Computed values

At the r²SCAN+D3(BJ)-ATM level, Sb substituting for Ti in Hf4TiS10 (P-3m1) (1 in 4) (remark: doubtful: the moment doesn't fit the electron count, so bands are partly filled on this k-mesh) shows a computed ε(lowest unoccupied) − ε(highest occupied) of 0.000 eV. At the r2SCAN level, La substituting for V in scheelite-type ScVO4 (I41/a) (1 in 8) (remark: doubtful) shows a substitution energy of 3.67 eV.